Computed values

[EAM (force field)] CuZr2 (C2/m, monoclinic), (010) plane strained biaxially by -3.6% (remark: doubtful: it relaxed to a cell whose proportions differ from the given one's by over 8%): total energy per atom referenced to zero strain = 15.48 meV per atom, direction-averaged in-plane stress σip (positive for tension) = -2.940 GPa
[GGA-PBEsol] O5SnW (Cm, monoclinic), (001) plane strained biaxially by -0.75%: total energy per atom referenced to zero strain = 1.249 meV per atom, direction-averaged in-plane stress σip (positive for tension) = -2.192 GPa
[MACE-MPA-0 (machine-learned potential)] S4SnTa, two-dimensional crystal, -1.2% in-plane biaxial strain: total energy per atom referenced to zero strain = 2.793 meV per atom, mean in-plane stress (σxx + σyy)/2 (negative in compression) = -0.973 N/m
[PET-OMat-S (machine-learned potential)] H6LaO6Y (P-6, hexagonal), (0001) plane strained biaxially by +2.4%: total energy per atom referenced to zero strain = 2.884 meV per atom, direction-averaged in-plane stress σip (positive for tension) = 1.887 GPa
[PET-OMat-S (machine-learned potential)] AlFeP2S6, two-dimensional crystal, -1.2% uniaxial strain along the shortest lattice vector: total energy per atom referenced to zero strain = 1.011 meV per atom, uniaxial membrane stress (negative in compression) = -0.927 N/m
[MACE-MPA-0 (machine-learned potential)] PbSeSnTe (P4/mmm, tetragonal), (001) plane strained biaxially by -1.5%: total energy per atom referenced to zero strain = 4.797 meV per atom, direction-averaged in-plane stress σip (positive for tension) = -1.677 GPa
[PET-OMat-S (machine-learned potential)] Ge9Si2Sn (Cm, monoclinic), +4.5% [010] uniaxial strain, lateral dimensions fixed: total energy per atom referenced to zero strain = 16.10 meV per atom, uniaxial stress (+ tensile, − compressive) = 4.599 GPa
[PET-OMat-S (machine-learned potential)] PtPd5Ge2Si (Pm), +2% uniaxial strain along [100], other dimensions held: total energy per atom referenced to zero strain = 3.312 meV per atom, uniaxial stress (+ tensile, − compressive) = 3.307 GPa
[MACE-MPA-0+D3(BJ) (machine-learned potential)] GeO8SiZr2 (I-4, tetragonal), [110] axis strained uniaxially by +2.4%: total energy per atom referenced to zero strain = 4.947 meV per atom, uniaxial stress (+ tensile, − compressive) = 6.327 GPa
[Stillinger-Weber (force field)] CdSeTeZn (R3m, rhombohedral), (0001) plane strained biaxially by +1.6%: total energy per atom referenced to zero strain = 4.285 meV per atom, direction-averaged in-plane stress σip (positive for tension) = 1.530 GPa
[PET-MAD-S 1.6 (machine-learned potential)] YScAlN3 (Imm2), +3.6% biaxial strain in the (001) plane, other dimensions held: total energy per atom referenced to zero strain = 40.57 meV per atom, direction-averaged in-plane stress σip (positive for tension) = 14.51 GPa
[MACE-MPA-0 (machine-learned potential)] Al2Ga4N3P3 (Cm, monoclinic), (100) in-plane biaxial strain of -4.5%, no out-of-plane cell relaxation: total energy per atom referenced to zero strain = 43.67 meV per atom, direction-averaged in-plane stress σip (positive for tension) = -11.11 GPa